Relaxed structures from a DFT study of interstitial C near the interface of SiO2 on 4H-SiC(1-100)

They can include metastable forms and reference structures, such as a clean host or a free molecule. Learned potentials proposed many of the starting structures, and made any amorphous part.

A periodic cell (C81H4O69Si112, charge +2), relaxed in HSE06:
266
Lattice="12.3112 0 0 0 10.0772 0 -0.1149 0.7693 25.09" pbc="T T T"
Si 7.616 5.023 0.196
Si 4.498 5.258 0.188
C 1.466 7.166 0.209
C 4.597 7.173 0.172
H 3.023 10.022 0.183
Si 1.469 5.274 0.307
C 7.62 7.084 0.316
Si 10.74 5.117 0.378
C 10.713 7.011 0.355
C 6.061 4.557 1.042
Si 3.007 2.773 1.117
C 9.136 4.538 1.145
Si 3.018 7.751 1.136
Si 12.284 2.631 1.163
Si 6.078 2.653 1.161
C 12.288 4.522 1.176
C 3.017 4.666 1.191
Si 12.281 7.749 1.185
Si 6.003 7.795 1.218
C 3.026 9.617 1.203
C 6.144 9.642 1.203
C 12.218 9.624 1.196
C 9.181 9.653 1.208
Si 9.169 2.669 1.252
Si 9.281 7.808 1.267
C 1.514 2.074 2.029
C 4.529 2.092 2.009
Si 1.485 0.183 2.057
Si 4.552 0.2 2.061
Si 7.646 0.183 2.135
Si 10.729 0.185 2.127
C 7.618 2.073 2.083
C 10.729 2.075 2.078
Si 6.089 5.198 2.907
Si 9.163 5.197 2.949
C 3.028 7.127 2.919
C 6.104 7.099 2.92
C 9.178 7.097 2.948
C 12.264 7.089 2.935
Si 3.023 5.238 2.96
Si 12.271 5.188 2.961
Si 1.496 2.695 3.824
Si 4.549 2.697 3.816
C 1.494 4.584 3.843
C 4.565 4.586 3.807
C 7.626 4.585 3.809
C 10.711 4.582 3.817
Si 1.492 7.737 3.838
Si 4.553 7.744 3.835
C 1.481 9.624 3.826
C 4.571 9.63 3.823
Si 7.635 2.693 3.855
Si 10.727 2.694 3.853
Si 7.638 7.733 3.852
Si 10.744 7.727 3.857
C 7.651 9.613 3.867
C 10.722 9.612 3.864
Si 3.022 0.175 4.722
Si 6.101 0.178 4.734
Si 12.268 0.176 4.742
C 3.024 2.069 4.701
C 6.093 2.069 4.694
C 9.185 2.069 4.72
C 12.266 2.071 4.709
Si 9.191 0.173 4.758
Si 1.489 5.214 5.628
Si 4.569 5.213 5.6
Si 7.643 5.213 5.608
Si 10.722 5.213 5.611
C 1.493 7.108 5.608
C 4.572 7.109 5.592
C 7.653 7.104 5.6
C 10.728 7.103 5.608
Si 3.024 2.692 6.482
Si 6.107 2.691 6.473
Si 9.195 2.693 6.506
Si 12.26 2.695 6.494
C 3.035 4.582 6.494
C 6.103 4.579 6.465
C 9.19 4.582 6.481
C 12.252 4.584 6.496
Si 3.035 7.73 6.503
Si 6.114 7.733 6.492
Si 9.194 7.733 6.507
Si 12.266 7.731 6.514
C 3.027 9.618 6.486
C 6.115 9.619 6.488
C 9.199 9.619 6.51
C 12.265 9.618 6.502
C 4.571 2.064 7.324
C 7.648 2.067 7.35
C 1.479 2.067 7.356
C 10.736 2.075 7.395
Si 4.571 10.247 7.367
Si 1.489 10.251 7.389
Si 7.657 10.251 7.384
Si 10.738 10.255 7.41
Si 6.108 5.211 8.242
C 6.132 7.102 8.246
Si 3.04 5.209 8.29
Si 9.198 5.215 8.271
Si 12.248 5.213 8.288
C 3.047 7.103 8.273
C 9.2 7.107 8.268
C 12.26 7.105 8.286
Si 1.473 2.684 9.131
Si 4.58 2.69 9.084
Si 7.652 2.694 9.125
C 1.476 4.574 9.144
C 7.644 4.58 9.09
Si 4.61 7.718 9.15
C 4.584 9.601 9.122
C 7.671 9.619 9.145
Si 10.741 2.7 9.192
C 4.596 4.579 9.163
C 10.716 4.591 9.207
Si 1.5 7.73 9.159
Si 7.665 7.735 9.158
Si 10.721 7.736 9.191
C 1.488 9.616 9.157
C 10.747 9.624 9.178
C 3.038 2.031 9.903
C 6.099 2.054 9.948
C 9.185 2.064 10.013
Si 3.048 10.212 10.012
Si 6.119 10.249 9.996
C -0.026 2.085 10.107
Si -0.032 10.259 10.094
Si 9.208 10.26 10.052
Si 7.642 5.22 10.84
Si 1.474 5.222 10.916
C 1.51 7.112 10.926
C 4.66 7.097 10.927
C 7.675 7.119 10.932
Si 4.641 5.204 10.98
Si 10.711 5.243 11.018
C 10.705 7.137 10.989
Si 3.026 2.684 11.603
Si 6.062 2.659 11.703
C 3.026 4.572 11.731
Si 9.203 2.669 11.788
C 6.203 4.532 11.843
C 9.116 4.547 11.77
Si 3.103 7.681 11.771
Si -0.035 7.753 11.804
Si 6.17 7.789 11.83
C 3.068 9.552 11.787
C 6.134 9.662 11.756
C 9.218 9.682 11.838
Si -0.018 2.74 11.928
C -0.051 4.637 11.919
Si 9.17 7.806 11.87
C -0.022 9.615 11.886
C 4.509 2.075 12.567
C 7.598 2.103 12.625
Si 4.587 10.264 12.642
C 1.611 2.037 12.653
C 10.729 2.076 12.709
Si 1.57 10.208 12.693
Si 7.643 10.315 12.67
Si 10.76 10.283 12.797
O 8.695 4.925 13.12
O 3.274 6.907 13.219
O 12.242 7.097 13.301
Si 2.985 5.316 13.439
Si 7.158 4.427 13.502
O 6.384 7.485 13.454
O 8.971 7.548 13.497
Si 0.083 5.504 13.6
H 10.656 2.468 13.732
O 2.127 2.514 13.928
O 7.309 2.818 13.86
H 4.627 9.815 14.047
Si 3.769 2.762 14.103
O 1.559 5.229 14.178
O 1.754 9.702 14.222
O 7.606 9.703 14.182
O 4.006 4.386 14.302
Si 7.657 8.077 14.324
O 10.838 9.837 14.376
O 6.665 5.107 14.841
O 11.382 5.111 14.79
O 4.234 2.056 15.452
Si 1.792 8.982 15.665
O 2.813 7.715 15.757
O 7.674 7.791 15.919
Si 11.211 9.393 15.892
O 0.266 8.52 15.959
O 11.105 3.051 16.338
Si 11.377 4.648 16.331
Si 6.141 5.138 16.36
O 5.12 6.393 16.433
O 9.995 8.618 16.589
Si 4.041 7.513 16.804
O 2.32 10.068 16.761
O 11.505 0.574 16.856
Si 4.242 2.814 16.878
O 5.523 3.764 16.939
O 2.992 3.825 17.033
O 4.676 9.014 17.048
O 0.484 4.892 17.111
O 10.165 5.355 17.11
O 7.457 5.23 17.247
Si 8.55 8.287 17.217
Si 11.74 2.032 17.412
O 0.979 2.39 17.691
Si 3.652 10.136 17.689
Si 1.582 3.893 17.784
O 4.229 1.557 17.901
Si 8.829 5.476 17.996
O 7.846 9.561 17.993
O 3.375 7.093 18.231
O 8.728 7.085 18.329
O 11.052 2.275 18.859
O 8.886 4.34 19.177
O 3.315 9.584 19.184
O 1.901 4.311 19.316
Si 3.541 8.021 19.537
O 9.77 9.799 19.545
Si 8.17 10.149 19.485
O 7.984 1.713 19.771
O 12.174 8.306 19.994
O 5.046 7.812 20.082
Si 8.622 3.174 20.289
Si 11.367 2.243 20.441
Si 11.057 9.414 20.427
O 2.426 7.576 20.6
O 7.257 9.263 20.563
Si 1.292 4.393 20.797
O 11.764 0.72 20.854
O 0.531 5.831 20.939
Si 0.87 7.412 20.939
O 0.219 3.206 20.98
O 9.97 2.745 21.086
Si 6.265 8.055 21.076
O 7.065 6.642 21.277
O 7.817 4.062 21.452
O 10.309 8.706 21.667
O 2.478 4.18 21.919
Si 7.903 5.535 22.096
O 9.437 6.204 22.196
O 0.645 7.952 22.456
O 5.578 8.303 22.551
Si 9.9 7.642 22.696
O 8.238 8.334 23.113
O 2.959 8.943 23.13
Si 2.741 4.511 23.473
Si 1.409 8.784 23.606
Si 4.496 8.892 23.602
O 7.474 5.516 23.688
O 0.755 10.287 23.686
O 4.989 10.451 23.744
O 4.088 5.428 23.763
O 7.645 0.79 23.934
O 10.473 0.823 23.906
O 1.45 5.415 23.897
O 10.629 8.072 24.041
H 10.656 5.488 24.051
C 7.805 8.165 24.201
Si 11.975 1.021 24.569
Si 6.155 1.085 24.592
Si 9.072 1.199 24.631
O 2.855 3.269 24.558
O 12.185 2.637 24.771
O 5.978 2.692 24.765
O 9.046 2.813 24.827

A periodic cell (C81H4O69Si112, charge +1, net moment 1 μB), relaxed in HSE06:
266
Lattice="12.3112 0 0 0 10.0772 0 -0.1149 0.7693 25.09" pbc="T T T"
Si 7.636 5.121 0.208
Si 4.516 5.263 0.192
C 1.47 7.167 0.219
C 4.605 7.175 0.172
H 3.03 10.019 0.184
Si 1.475 5.276 0.313
C 7.649 7.085 0.325
Si 10.742 5.12 0.38
C 10.716 7.011 0.362
C 6.077 4.566 1.05
Si 3.017 2.773 1.124
Si 3.035 7.749 1.131
Si 12.289 2.631 1.169
Si 6.09 2.668 1.156
C 9.145 4.537 1.154
C 12.296 4.521 1.181
C 3.026 4.665 1.193
Si 12.273 7.745 1.184
Si 6.072 7.762 1.192
Si 9.228 7.764 1.224
C 3.033 9.617 1.206
C 6.149 9.636 1.202
C 9.185 9.642 1.205
C 12.223 9.622 1.202
Si 9.176 2.681 1.253
C 1.521 2.073 2.033
C 4.54 2.093 2.011
Si 1.49 0.18 2.054
Si 4.569 0.195 2.051
Si 7.652 0.178 2.123
Si 10.723 0.176 2.12
C 7.626 2.072 2.083
C 10.735 2.07 2.083
Si 6.095 5.201 2.903
Si 9.169 5.201 2.944
C 3.035 7.126 2.921
C 6.103 7.099 2.932
C 12.269 7.088 2.94
Si 3.031 5.238 2.959
Si 12.275 5.187 2.959
C 9.185 7.099 2.95
Si 1.502 2.693 3.823
Si 4.556 2.696 3.811
Si 7.641 2.693 3.848
Si 10.733 2.692 3.849
C 1.5 4.583 3.846
C 4.57 4.584 3.811
C 7.633 4.582 3.813
C 10.718 4.58 3.822
Si 1.496 7.735 3.832
Si 4.564 7.741 3.829
Si 7.644 7.727 3.843
Si 10.738 7.722 3.848
C 1.486 9.622 3.828
C 4.576 9.63 3.823
C 7.656 9.611 3.865
C 10.726 9.609 3.865
Si 3.03 0.173 4.715
Si 6.108 0.175 4.726
Si 12.271 0.173 4.735
C 3.03 2.067 4.703
C 6.099 2.068 4.695
C 9.191 2.067 4.722
C 12.271 2.069 4.712
Si 9.194 0.17 4.751
Si 1.494 5.213 5.624
Si 4.574 5.213 5.596
Si 7.648 5.213 5.602
Si 10.727 5.212 5.607
C 1.497 7.107 5.609
C 4.575 7.109 5.596
C 7.658 7.104 5.603
C 10.733 7.102 5.61
Si 3.029 2.691 6.478
Si 6.112 2.69 6.467
Si 9.199 2.692 6.5
Si 12.265 2.694 6.49
C 3.039 4.581 6.497
C 6.107 4.578 6.467
C 9.195 4.581 6.484
C 12.257 4.583 6.498
Si 3.039 7.729 6.499
Si 6.119 7.732 6.487
Si 9.198 7.731 6.502
Si 12.269 7.729 6.509
C 3.032 9.617 6.486
C 6.119 9.618 6.487
C 9.204 9.618 6.51
C 12.269 9.617 6.501
C 4.576 2.063 7.325
C 1.484 2.066 7.357
C 7.653 2.066 7.351
C 10.74 2.074 7.396
Si 1.494 10.249 7.383
Si 4.576 10.246 7.362
Si 7.661 10.25 7.379
Si 10.742 10.253 7.404
Si 6.113 5.21 8.238
C 6.136 7.102 8.247
Si 3.043 5.208 8.287
Si 9.202 5.214 8.267
Si 12.252 5.212 8.285
C 3.05 7.102 8.275
C 9.204 7.107 8.27
C 12.264 7.104 8.287
Si 1.477 2.683 9.128
Si 4.584 2.69 9.079
Si 7.656 2.693 9.121
C 1.48 4.573 9.146
C 7.648 4.58 9.091
Si 4.613 7.717 9.146
C 4.588 9.6 9.121
C 7.675 9.618 9.144
Si 10.745 2.699 9.188
C 4.6 4.579 9.164
C 10.72 4.591 9.208
Si 1.503 7.729 9.157
Si 7.668 7.734 9.154
Si 10.724 7.735 9.187
C 1.491 9.615 9.156
C 10.751 9.624 9.178
C 3.043 2.03 9.903
C 6.103 2.054 9.948
C 9.189 2.064 10.013
Si 3.052 10.212 10.008
Si 6.122 10.249 9.991
Si 9.211 10.26 10.048
C -0.022 2.084 10.106
Si -0.029 10.258 10.089
Si 7.645 5.219 10.838
Si 1.476 5.221 10.914
C 1.513 7.111 10.927
C 4.663 7.097 10.926
C 7.678 7.118 10.932
Si 4.644 5.204 10.976
Si 10.713 5.243 11.015
C 10.708 7.136 10.989
Si 3.03 2.684 11.599
Si 6.065 2.659 11.7
C 3.029 4.571 11.731
Si 9.206 2.669 11.785
C 6.206 4.532 11.843
C 9.118 4.547 11.771
Si 3.106 7.68 11.768
Si -0.033 7.751 11.803
Si 6.173 7.789 11.828
C 3.071 9.552 11.786
C 6.136 9.662 11.754
C 9.221 9.682 11.836
Si -0.016 2.739 11.924
C -0.049 4.636 11.921
Si 9.172 7.805 11.868
C -0.02 9.614 11.884
C 1.614 2.037 12.649
C 4.512 2.075 12.567
C 7.6 2.104 12.624
Si 4.589 10.264 12.639
C 10.731 2.075 12.708
Si 1.572 10.209 12.688
Si 7.646 10.315 12.666
Si 10.763 10.281 12.794
O 8.697 4.924 13.122
O 3.278 6.905 13.217
O 12.242 7.095 13.302
Si 2.987 5.315 13.436
Si 7.159 4.426 13.5
O 6.386 7.487 13.454
O 8.973 7.549 13.496
Si 0.084 5.501 13.603
H 10.66 2.466 13.731
O 2.128 2.513 13.926
O 7.312 2.817 13.86
H 4.63 9.816 14.044
Si 3.77 2.762 14.102
O 1.562 5.23 14.178
O 1.753 9.71 14.22
O 7.609 9.706 14.18
O 4.006 4.386 14.302
Si 7.66 8.079 14.324
O 10.839 9.834 14.373
O 6.659 5.105 14.838
O 11.389 5.108 14.798
O 4.232 2.057 15.452
O 2.818 7.72 15.735
Si 1.794 8.985 15.659
O 7.676 7.795 15.918
Si 11.213 9.392 15.89
O 0.269 8.519 15.953
Si 11.378 4.648 16.342
O 11.103 3.052 16.352
Si 6.141 5.137 16.36
O 5.115 6.389 16.435
O 9.998 8.614 16.584
O 11.508 0.576 16.847
Si 4.033 7.51 16.797
O 2.323 10.066 16.758
Si 4.241 2.812 16.881
O 5.523 3.762 16.938
O 2.992 3.822 17.042
O 4.674 9.008 17.042
O 0.487 4.889 17.12
O 10.167 5.359 17.118
O 7.462 5.23 17.238
Si 8.552 8.294 17.219
Si 11.739 2.027 17.423
O 0.98 2.386 17.69
Si 3.653 10.128 17.691
Si 1.582 3.889 17.798
O 4.231 1.55 17.899
Si 8.827 5.476 18.004
O 7.856 9.575 17.983
O 3.335 7.094 18.207
O 8.723 7.087 18.326
O 11.058 2.26 18.869
O 8.878 4.335 19.176
O 3.314 9.575 19.181
O 1.902 4.3 19.328
Si 3.529 8.004 19.527
Si 8.161 10.149 19.492
O 9.757 9.79 19.56
O 7.979 1.717 19.78
O 5.05 7.773 20.01
O 12.146 8.296 20.025
Si 8.611 3.183 20.308
Si 11.36 2.231 20.457
O 7.221 9.257 20.53
Si 11.024 9.395 20.477
O 2.411 7.569 20.587
Si 1.291 4.385 20.814
O 11.743 0.709 20.877
O 0.532 5.82 20.947
O 0.222 3.191 20.982
Si 0.856 7.406 20.959
Si 6.241 8.035 21.047
O 9.967 2.752 21.088
O 7.036 6.627 21.268
O 7.812 4.075 21.461
O 10.269 8.707 21.706
O 2.479 4.171 21.929
Si 7.89 5.551 22.126
O 9.408 6.228 22.214
O 0.661 7.949 22.47
O 5.48 8.294 22.467
Si 9.761 7.695 22.763
O 8.195 8.336 23.126
O 2.954 8.967 23.149
Si 2.749 4.509 23.485
Si 1.41 8.787 23.622
Si 4.5 8.894 23.602
O 7.452 5.522 23.707
O 0.754 10.29 23.691
O 5.006 10.45 23.73
O 4.097 5.419 23.769
O 7.657 0.844 23.919
O 10.48 0.834 23.906
O 1.458 5.414 23.902
O 10.633 8.068 24.048
H 10.662 5.477 24.058
C 7.491 8.382 24.137
Si 11.977 1.021 24.576
Si 6.164 1.082 24.594
Si 9.082 1.207 24.638
O 2.857 3.264 24.565
O 12.196 2.637 24.778
O 5.97 2.691 24.769
O 9.071 2.822 24.833

A periodic cell (C81H4O69Si112), relaxed in HSE06:
266
Lattice="12.3112 0 0 0 10.0772 0 -0.1149 0.7693 25.09" pbc="T T T"
Si 4.496 5.296 0.191
C 1.463 7.202 0.227
C 4.591 7.199 0.211
H 3.029 10.049 0.196
Si 1.453 5.314 0.31
C 10.713 7.057 0.317
Si 10.701 5.164 0.379
C 7.622 7.412 0.52
C 6.052 4.579 0.999
Si 3.002 2.811 1.136
C 9.087 4.562 1.088
Si 3.024 7.781 1.143
Si 6.063 2.686 1.151
Si 9.172 2.717 1.229
Si 12.278 2.678 1.163
C 12.274 4.566 1.174
C 3.002 4.701 1.193
Si 12.254 7.779 1.18
Si 9.228 7.927 1.172
C 3.025 9.65 1.219
C 6.124 9.682 1.245
C 12.222 9.661 1.213
C 9.22 9.774 1.245
Si 6.04 7.797 1.269
C 1.507 2.111 2.037
C 4.517 2.13 2.025
Si 1.482 0.216 2.057
Si 4.556 0.237 2.066
Si 7.649 0.23 2.127
Si 10.737 0.255 2.133
C 7.613 2.118 2.075
C 10.739 2.137 2.088
Si 6.09 5.242 2.867
Si 12.257 5.229 2.949
Si 9.134 5.261 2.87
C 12.261 7.129 2.942
C 3.019 7.162 2.937
C 9.191 7.164 2.912
Si 3.017 5.275 2.956
C 6.063 7.132 2.995
Si 1.489 2.732 3.821
Si 4.544 2.735 3.81
Si 7.633 2.739 3.83
Si 10.721 2.748 3.841
C 1.484 4.62 3.844
C 4.562 4.62 3.8
C 7.622 4.629 3.79
C 10.689 4.633 3.798
Si 1.482 7.772 3.834
Si 7.643 7.763 3.826
Si 10.724 7.763 3.833
C 1.477 9.661 3.837
C 4.56 9.666 3.841
Si 4.541 7.775 3.857
C 7.65 9.652 3.871
C 10.725 9.654 3.871
Si 3.018 0.21 4.72
Si 6.101 0.211 4.722
Si 9.189 0.21 4.745
Si 12.261 0.212 4.737
C 3.017 2.104 4.707
C 6.092 2.106 4.69
C 9.181 2.108 4.715
C 12.258 2.111 4.714
Si 1.482 5.247 5.617
Si 4.566 5.246 5.584
Si 7.64 5.25 5.578
Si 10.71 5.252 5.583
C 1.487 7.141 5.614
C 4.556 7.141 5.619
C 7.656 7.14 5.597
C 10.725 7.141 5.606
Si 3.019 2.723 6.474
Si 6.105 2.723 6.457
Si 9.19 2.726 6.489
Si 12.255 2.728 6.484
C 3.03 4.612 6.492
C 6.102 4.611 6.457
C 9.184 4.614 6.472
C 12.242 4.617 6.489
Si 3.025 7.759 6.507
Si 6.114 7.762 6.479
Si 9.192 7.764 6.494
Si 12.258 7.761 6.504
C 3.021 9.649 6.494
C 6.112 9.65 6.489
C 12.263 9.649 6.506
C 9.198 9.652 6.51
C 4.569 2.093 7.321
C 7.646 2.095 7.346
C 1.474 2.095 7.357
C 10.731 2.104 7.393
Si 1.485 10.279 7.385
Si 4.569 10.274 7.358
Si 7.655 10.279 7.373
Si 10.735 10.283 7.401
Si 6.109 5.237 8.225
C 6.132 7.128 8.243
Si 3.038 5.234 8.278
Si 9.195 5.241 8.252
Si 12.244 5.239 8.274
C 3.04 7.128 8.284
C 9.2 7.134 8.265
C 12.258 7.131 8.286
Si 1.47 2.707 9.123
Si 4.579 2.713 9.072
Si 7.651 2.716 9.113
C 1.474 4.596 9.139
C 7.644 4.604 9.083
Si 4.609 7.74 9.14
Si 7.664 7.757 9.146
C 4.583 9.624 9.121
C 7.67 9.642 9.141
Si 10.738 2.722 9.18
C 4.596 4.602 9.156
C 10.713 4.614 9.2
Si 1.496 7.752 9.159
Si 10.719 7.758 9.181
C 1.486 9.638 9.16
C 10.746 9.647 9.178
C 3.038 2.052 9.901
C 6.097 2.074 9.944
C 9.183 2.084 10.009
Si 3.048 10.233 10.006
Si 6.119 10.269 9.987
Si 9.206 10.28 10.043
C -0.028 2.102 10.103
Si -0.033 10.276 10.089
Si 7.644 5.237 10.828
Si 1.476 5.238 10.904
C 1.509 7.128 10.932
C 4.661 7.115 10.921
C 7.676 7.136 10.925
Si 4.644 5.221 10.965
Si 10.711 5.259 11.004
C 10.706 7.153 10.982
Si 3.027 2.699 11.597
Si 6.062 2.673 11.694
C 3.029 4.587 11.725
Si 9.204 2.682 11.779
C 6.205 4.546 11.835
C 9.117 4.562 11.764
Si 3.107 7.697 11.764
Si -0.039 7.761 11.806
Si 6.172 7.804 11.82
C 3.07 9.569 11.786
C 6.135 9.678 11.752
C 9.218 9.697 11.832
Si -0.02 2.75 11.916
C -0.048 4.645 11.905
Si 9.171 7.82 11.856
C -0.019 9.626 11.889
C 1.61 2.049 12.648
C 4.508 2.091 12.568
C 7.598 2.114 12.619
Si 4.589 10.279 12.637
C 10.728 2.085 12.706
Si 1.574 10.218 12.697
Si 7.645 10.324 12.665
Si 10.761 10.289 12.791
O 8.697 4.935 13.117
O 3.288 6.923 13.213
O 12.219 7.09 13.301
Si 2.994 5.333 13.428
O 6.388 7.496 13.445
Si 7.158 4.437 13.486
O 8.978 7.556 13.482
Si 0.088 5.495 13.584
H 10.657 2.48 13.728
O 2.119 2.533 13.924
O 7.311 2.829 13.854
H 4.633 9.831 14.042
Si 3.761 2.776 14.102
O 1.569 5.253 14.164
O 1.772 9.714 14.23
O 7.612 9.706 14.178
O 4.002 4.398 14.302
Si 7.667 8.078 14.315
O 10.841 9.82 14.364
O 11.414 5.028 14.766
O 6.651 5.111 14.821
O 4.205 2.059 15.452
O 2.838 7.7 15.742
Si 1.812 8.965 15.663
O 7.696 7.763 15.9
O 0.285 8.484 15.926
Si 11.228 9.358 15.873
Si 11.404 4.605 16.322
Si 6.155 5.116 16.349
O 11.102 3.017 16.396
O 5.138 6.371 16.435
O 10.016 8.581 16.571
O 11.546 0.541 16.816
Si 4.059 7.493 16.802
O 2.335 10.025 16.786
Si 4.25 2.796 16.89
O 5.541 3.735 16.917
O 10.194 5.369 17.035
O 4.699 8.993 17.032
O 3.023 3.825 17.091
O 0.509 4.859 17.1
O 7.488 5.187 17.205
Si 8.576 8.232 17.212
Si 11.775 1.975 17.432
O 1.017 2.357 17.652
Si 3.677 10.096 17.707
Si 1.591 3.865 17.809
O 4.246 1.525 17.895
Si 8.869 5.413 17.951
O 7.857 9.485 17.984
O 3.388 7.072 18.219
O 8.755 7.017 18.305
O 11.139 2.134 18.899
O 8.983 4.2 19.034
O 3.375 9.535 19.2
O 1.854 4.257 19.351
Si 8.17 10.05 19.495
Si 3.571 7.96 19.559
O 9.767 9.713 19.561
O 7.991 1.623 19.695
O 12.127 8.236 20.05
O 5.069 7.708 20.09
Si 8.633 3.086 20.191
Si 11.366 2.13 20.5
Si 10.974 9.289 20.546
O 2.408 7.514 20.562
O 7.25 9.173 20.554
Si 1.26 4.337 20.848
O 9.951 2.677 21.046
O 0.216 3.115 21.023
O 0.519 5.781 20.984
Si 0.86 7.368 20.973
O 11.684 10.687 20.975
Si 6.277 7.963 21.13
O 7.768 3.997 21.228
O 7.054 6.551 21.356
O 10.154 8.531 21.686
O 2.46 4.148 21.95
Si 7.921 5.372 22.081
O 9.445 6.031 22.2
O 0.707 7.969 22.457
O 5.53 8.29 22.533
Si 9.77 7.512 22.819
O 2.975 8.97 23.162
Si 2.731 4.532 23.498
O 8.361 7.969 23.499
O 7.479 4.941 23.588
Si 1.422 8.81 23.627
Si 4.52 8.892 23.638
O 0.768 10.315 23.701
O 4.063 5.465 23.762
O 5.017 10.447 23.756
O 7.658 0.845 23.941
O 10.484 0.824 23.916
O 1.436 5.435 23.904
O 10.832 7.962 23.984
H 10.652 5.477 24.072
C 7.586 7.48 24.471
Si 11.976 1.041 24.582
Si 6.175 1.078 24.618
Si 9.081 1.225 24.64
O 2.849 3.294 24.579
O 5.941 2.685 24.783
O 12.189 2.663 24.78
O 9.099 2.842 24.818
Si 7.443 5.723 25.034
